First-principles data

orthorhombic SnTi2Ba3O9 in #35, neutral antisite tin on the titanium sublattice (Sn_Ti), 30-atom supercell by HSE12s -> theoretical largest eigenvalue gap in the neighborhood of the Fermi level 4.773 eV, theoretical highest occupied to lowest unoccupied eigenvalue gap 4.773 eV
monoclinic V2CaO5 in #11 by vdW-DF2 -> theoretical highest occupied to lowest unoccupied eigenvalue gap 0.732 eV
tetragonal Zr4CN(110) in #109, 5.4 Å slab by v2-sregTM -> density of states within about 0.2 eV of the Fermi energy 0.872 states/eV per atom
cubic Rh3V in #221, substitutional iron impurity at the vanadium site (Fe_V), substituted fraction x = 1/8 by PBEsol -> substitution energy E_sub 1.4 eV
tetragonal CuAg9(101) in #83, 10.1 Å slab by HSE12 -> work function Φ 3.9 eV
tetragonal BiZrY(100) in #139, 6.4 Å slab by r2SCAN -> work function Φ 3.5 eV
Ru2AlSi in P4/mmm, (110) surface, 8.3 Å film by rVV10 (remark: doubtful: it includes the strain energy of another functional's geometry) -> specific surface energy 2.2 J/m²
monoclinic Hf3S2Se2Te2 in #5, sheet, number of layers: 1 by mBEEF -> electron affinity (EA) 5.1 eV
rhombohedral Sn2Co3Ti2 in #160 by r2SCAN -> lattice constant a 4.230 Å, lattice constant c 20.52 Å
Au2In, (101) film, about 9 Å thick, with Cu for the outermost In by r2SCAN (remark: doubtful) -> density of states within about 0.2 eV of the Fermi energy 0.184 states/eV per atom
orthorhombic SnGa3V12 in #47, neutral vanadium vacancy (Vac_V) (site 4 of 5), 32-atom supercell by r2SCAN+SOC -> density of states within about 0.4 eV of the Fermi energy 1.242 states/eV per atom
MgCdZnSe3 in Cm, Hg substituting for Zn, 1 in 6 by PBEsol -> theoretical largest eigenvalue gap in the neighborhood of the Fermi level 1.153 eV, theoretical highest occupied to lowest unoccupied eigenvalue gap 1.153 eV
tetragonal NiCoPd2Ge2 in #115 by RPA@PBEsol (remark: doubtful: it includes the strain energy of another functional's geometry) -> ΔH_mix relative to PdNiGe (P4/nmm) and PdCoGe (P4/nmm) -10.76 meV per atom
hexagonal Al4Zr5 in #193 by HSE06 -> density of states within about 0.4 eV of the Fermi energy 0.586 states/eV per atom
Y4BSe2S in Cmmm by PET-OMat-S (machine-learned potential) -> atomic volume 22 A^3/atom
monoclinic Al2InP3(010) in #9, 17.8 Å slab by HSE06 -> theoretical min. direct gap 2.344 eV